Computed values

1. RbRhBi3 [P21/m]: r2SCAN+rVV10 average interband ε_2 from 800 to 2500 nm 17.5, spectrally averaged (700–1350 nm) volume-normalised absorption of a small nanosphere in water 5.81 μm² per μm³, spectrally averaged (400–700 nm) volume-normalised absorption of a small nanosphere in water 13.8 μm² per μm³